Simulation summary

r²SCAN+rVV10 predicts that the etch step (*Si)SiH2(OH) + H2O(g) → *SiH + SiH2(OH)2(g) (H2O breaking the last Si-Si back bond) on hydrogen-terminated silicon (111) with one Si-H bond per top-layer atom (periodic slab with a lateral area of 1.15 nm²) (remark: its k-points omit Γ, so the gap may be too wide) has a lowest unoccupied eigenvalue of the reacted slab, referenced to the vacuum level, with no gas-phase products present of -3.62 eV.